{"formula": "K8AgAuBr6", "sg": "Immm", "xc": "PET-OMAD-S (machine-learned potential)", "min. optical phonon freq. at Γ (imag. as negative) [cm^-1]": 27.40}
{"formula": "B4P2AsSb", "sg": "P3m1", "xc": "DFT-PBEsol", "bulk modulus K [GPa]": 140}
{"formula": "BaYNaSe3", "sg": "Cmcm", "xc": "DFT (r2SCAN)", "conduction-band effective mass [m₀]": 0.53}
{"formula": "Tl4CdHgSi2Se8", "sg": "P-42m", "xc": "SOGGA11-X", "onset of the high-absorption region (α ≥ 10/μm) [eV]": 3.692, "spectral reflectance at 589 nm [%]": 20.56, "index of refraction at 589 nm": 2.659, "index of refraction at 193 nm": 2.754, "imaginary refractive index (193 nm)": 2.009}
{"formula": "Fe3Ir3Co8", "sg": "Cmmm", "case": "-1.5% uniaxial strain along [010]", "xc": "MACE-MPA-0 (machine-learned potential)", "strain energy [meV per atom]": 1.300, "longitudinal stress in uniaxial tension (+) or compression (−) [GPa]": -2.263}
{"formula": "ZrVSnS6", "sg": "P3m1", "xc": "optPBE-vdW", "magnetic moment per atom [μB/atom]": 0.11}
{"formula": "Zr3GeO8", "sg": "I-42m", "case": "at 1.5 GPa", "xc": "DFT (r2SCAN)", "conduction-band effective mass [m₀]": 1.30}
{"formula": "Bi4SiS4", "sg": "Cc", "xc": "DFT (r2SCAN)", "ρ [g/cm³]": 6.234, "mean nearest-neighbour distance [Å]": 2.437, "lattice constant a [Å]": 14.20, "unit cell dimension b [Å]": 11.75, "unit cell dimension c [Å]": 6.478, "β (conventional cell) [deg]": 102.1}
{"formula": "VPtAl", "sg": "P6_3/mmc", "case": "spins ferromagnetic", "xc": "optPBE-vdW", "density of electronic states g(E) within roughly 0.4 eV on either side of the Fermi level [states/eV per atom]": 1.121, "spin polarization near the Fermi level [%]": 13.84}
{"formula": "FePt6Ni", "sg": "P4/mmm", "case": "+3% biaxial strain in the (001) plane", "xc": "DFT-PBEsol", "lattice constant a [Å]": 5.595, "unit cell dimension c [Å]": 7.376, "ρ [g/cm³]": 18.49, "mean nearest-neighbour distance [Å]": 2.703, "shortest Fe–neighbor distance in the first coordination shell [Å]": 2.702, "longest center-to-vertex distance in the Fe coordination polyhedron [Å]": 2.797}
{"formula": "CrRuP", "sg": "Pnma", "xc": "BLYP", "maximum site-projected spin moment [μB]": 2.554}
{"formula": "Ca5Au4Mg", "sg": "P4/mmm", "xc": "WC", "density of electronic states g(E) within roughly 0.2 eV on either side of the Fermi level [states/eV per atom]": 0.685}